Within DFT (PBE), PbSiGe2 in P3m1 (on the lattice of SnSiGe2) is found to have a mean distance to the nearest neighbour of 2.490 Å and a mean distance from the Pb site to its 4 nearest neighbours of 2.644 Å.

Within DFT (PBE), Pd2MnNiO4 in C2/m (on the lattice of Pd2CoNiO4) is found to have a mean distance to the nearest neighbour of 1.935 Å and a mean distance from the Mn site to its 6 nearest neighbours of 1.919 Å.

Within DFT (PBEsol), RbGaH4 in I-4m2 (+3% shear strain between [001] and [110]) is found to have a mean distance to the nearest neighbour of 1.830 Å, a shortest distance from H to its first shell of neighbours of 1.628 Å and a longest distance from H to its first shell of neighbours of 1.629 Å.

Within DFT (PBE), YSc2InN4 in I4/mmm (-2.4% uniaxial strain along [110], other dimensions held) is found to have a mean distance to the nearest neighbour of 2.315 Å, a shortest distance from Y to its first shell of neighbours of 2.315 Å and a longest distance from Y to its first shell of neighbours of 2.321 Å.

Within DFT (PBEsol), a sheet of NbMoTe4 (+4% biaxial strain in its plane) is found to have a mean distance to the nearest neighbour of 2.740 Å, a height between the outermost atoms of 3.657 Å, a shortest distance from Nb to its first shell of neighbours of 2.777 Å and a longest distance from Nb to its first shell of neighbours of 2.807 Å.

Within DFT (PBEsol), rutile SnO2 in P42/mnm (+3.6% shear strain between [100] and [001]) is found to have a mean distance to the nearest neighbour of 2.059 Å, a shortest distance from O to its first shell of neighbours of 2.059 Å and a longest distance from O to its first shell of neighbours of 2.087 Å.

Si2GeN4 in P21/m (+2% uniaxial strain along [100], other dimensions held) was studied in DFT-LDA, where its mean distance to the nearest neighbour equals 1.750 Å, its shortest distance from Ge to its first shell of neighbours equals 1.812 Å and its longest distance from Ge to its first shell of neighbours equals 1.857 Å.

Within DFT (PBEsol), Nb2CrMnP2 in Pmn21 (+1.5% shear strain between [100] and [010]) is found to have a mean distance to the nearest neighbour of 2.375 Å, a shortest distance from Mn to its first shell of neighbours of 2.285 Å and a longest distance from Mn to its first shell of neighbours of 2.927 Å.

ordered InAs0.5Sb0.5 in P-4m2 (-2.25% biaxial strain in the (100) plane, other dimensions held) was studied in DFT (r2SCAN), where its mean distance to the nearest neighbour equals 2.671 Å, its shortest distance from As to its first shell of neighbours equals 2.636 Å and its longest distance from As to its first shell of neighbours equals 2.650 Å.

anatase-type ZrO2 (+2% biaxial strain in the (001) plane, other dimensions held) was studied in DFT (PBEsol), where its mean distance to the nearest neighbour equals 2.104 Å, its shortest distance from Zr to its first shell of neighbours equals 2.104 Å and its longest distance from Zr to its first shell of neighbours equals 2.151 Å.

Within DFT (PBEsol), In5AlP5As in P3m1 (+2.4% uniaxial strain along [1-100], other dimensions held) is found to have a mean distance to the nearest neighbour of 2.521 Å, a shortest distance from In to its first shell of neighbours of 2.551 Å and a longest distance from In to its first shell of neighbours of 2.635 Å.

Within DFT (PBEsol), MgGd2Ge2 in P4/mbm (+1% biaxial strain in the (100) plane, other dimensions held) is found to have a mean distance to the nearest neighbour of 2.773 Å, a shortest distance from Gd to its first shell of neighbours of 2.969 Å and a longest distance from Gd to its first shell of neighbours of 3.812 Å.

ordered HgS0.5Te0.5 in P4/mmm (on the lattice of Eu2STe) was studied in DFT (PBE), where its mean distance to the nearest neighbour equals 3.118 Å and its mean distance from the Hg site to its 6 nearest neighbours equals 3.120 Å.

A 2D sheet of In6Se5S (+1% biaxial strain in its plane) was studied in DFT (r2SCAN), where its mean distance to the nearest neighbour equals 2.631 Å, its height between the outermost atoms equals 5.336 Å, its shortest distance from S to its first shell of neighbours equals 2.547 Å and its longest distance from S to its first shell of neighbours equals 2.561 Å.

AgIn in Pm (+1.6% biaxial strain in the (001) plane, other dimensions held) was studied in DFT (r2SCAN), where its mean distance to the nearest neighbour equals 2.909 Å, its shortest distance from In to its first shell of neighbours equals 2.890 Å and its longest distance from In to its first shell of neighbours equals 4.134 Å.

WTiO4 in Cmmm (-1.5% biaxial strain in the (100) plane, other dimensions held) was studied in DFT (PBEsol), where its mean distance to the nearest neighbour equals 1.946 Å, its shortest distance from O to its first shell of neighbours equals 1.943 Å and its longest distance from O to its first shell of neighbours equals 1.994 Å.

Mg5ZnS6 in C2/m (+2% uniaxial strain along [100], other dimensions held) was studied in DFT (r2SCAN), where its mean distance to the nearest neighbour equals 2.584 Å, its shortest distance from S to its first shell of neighbours equals 2.570 Å and its longest distance from S to its first shell of neighbours equals 2.634 Å.

Within DFT (PBEsol), SnSi2 in I-4m2 (-2.25% biaxial strain in the (001) plane, other dimensions held) is found to have a mean distance to the nearest neighbour of 2.448 Å, a shortest distance from Sn to its first shell of neighbours of 2.526 Å and a longest distance from Sn to its first shell of neighbours of 2.536 Å.

Within DFT (PBEsol), ordered Ga0.75Al0.25N in Pm (+1.5% shear strain between [010] and [001]) is found to have a mean distance to the nearest neighbour of 1.917 Å, a shortest distance from N to its first shell of neighbours of 1.895 Å and a longest distance from N to its first shell of neighbours of 1.961 Å.

RuSi2 in Fm-3m (on the lattice of CoSi2) was studied in DFT (PBE), where its mean distance to the nearest neighbour equals 2.326 Å and its mean distance from the Ru site to its 8 nearest neighbours equals 2.326 Å.

tetragonal NaNbO3 in P4/mbm (+1% biaxial strain in the (100) plane, other dimensions held) was studied in DFT (PBEsol), where its mean distance to the nearest neighbour equals 2.096 Å, its shortest distance from Nb to its first shell of neighbours equals 1.979 Å and its longest distance from Nb to its first shell of neighbours equals 1.996 Å.

CsKY2Cd2N4 in I-42m (+1.6% biaxial strain in the (001) plane, other dimensions held) was studied in DFT (PBEsol), where its mean distance to the nearest neighbour equals 2.459 Å, its shortest distance from K to its first shell of neighbours equals 3.155 Å and its longest distance from K to its first shell of neighbours equals 3.230 Å.

WN in P6_3mc (+1.5% shear strain between [0001] and [1-100]) was studied in DFT (r2SCAN), where its mean distance to the nearest neighbour equals 1.998 Å, its shortest distance from N to its first shell of neighbours equals 1.998 Å and its longest distance from N to its first shell of neighbours equals 2.083 Å.

Within DFT (PBE), Ag5CuSn2 in Pmm2 (+4.5% shear strain between [010] and [100]) is found to have a mean distance to the nearest neighbour of 2.900 Å, a shortest distance from Ag to its first shell of neighbours of 2.871 Å and a longest distance from Ag to its first shell of neighbours of 3.076 Å.